Computed values

DFT (r2SCAN) predicts that AuIn2Pd2 (Cmc21) has a ⟨q_Bader⟩(Pd) of -0.42 e, a ⟨q_Bader⟩(Au) of -0.63 e and a ⟨q_Bader⟩(In) of 0.74 e.

r²SCAN+rVV10 gives bismuth telluride (C2/m) a ⟨q_Bader⟩(Bi) of 0.74 e and a ⟨q_Bader⟩(Te) of -0.49 e.